Calculations on Na2PbCl6 (P21/c) with r2SCAN+rVV10 yield a Cl2 release energy of 0.25 eV per molecule and a first-step weight loss due to Cl2 release of 15.2 %. Calculations on CaPdCl6 (P-31c, #163) with r2SCAN+rVV10 yield a Cl2 release energy of 0.50 eV per molecule and a first-step weight loss due to Cl2 release of 9.9 %. Calculations on Cs2FeCl6 (I4/mmm) with r2SCAN+rVV10 yield a Cl2 release energy of 0.64 eV per molecule and a first-step weight loss due to Cl2 release of 6.6 %.